Computed values

LiSrCuF6 in P312, +1.5% uniaxial strain along [1-100] by r2SCAN → volume 13.2 Å³/atom